PdTeI2 (P-1, No. 2), electrons as charge carriers | HSE06 + spin-orbit coupling | highest power factor over relaxation time (with a coefficient of at least 100 microvolt per K, 300 K): 5.9 ×10¹⁰ W/(m K² s) | highest power factor over relaxation time (with a coefficient of at least 100 microvolt per K, 600 K): 26 ×10¹⁰ W/(m K² s)
C3H4KN7O (P21), holes | r²SCAN + spin-orbit coupling (remark: The holes are so heavy that they may hop rather than move in bands, which the calculation assumes) | highest power factor over relaxation time (300 K): 7.0 ×10¹⁰ W/(m K² s) | highest power factor over relaxation time (600 K): 9.4 ×10¹⁰ W/(m K² s) | highest power factor over relaxation time (900 K): 9.8 ×10¹⁰ W/(m K² s)
Cu2SiS3 (Imm2, No. 44), electrons as charge carriers | r²SCAN + spin-orbit coupling (remark: The undoped crystal's own electrons and holes change the coefficient by 10 μV/K or more up to 10¹⁹ per cm³ at 600 K and up to 10²⁰ at 900 K, and the second set's often at heavier doping and lower temperature too. Those values hang on the gap, and on giving electrons and holes the same relaxation time. r2SCAN usually makes a gap too narrow. HSE06 gives these bands a gap of 1.14 eV) | highest power factor over relaxation time (300 K): 10 ×10¹⁰ W/(m K² s) | highest power factor over relaxation time (600 K): 31 ×10¹⁰ W/(m K² s) | highest power factor over relaxation time (900 K): 56 ×10¹⁰ W/(m K² s)
GaS (R-3m), electrons | HSE06 + spin-orbit coupling | highest power factor over relaxation time (300 K): 14 ×10¹⁰ W/(m K² s) | highest power factor over relaxation time (600 K): 40 ×10¹⁰ W/(m K² s) | highest power factor over relaxation time (900 K): 78 ×10¹⁰ W/(m K² s)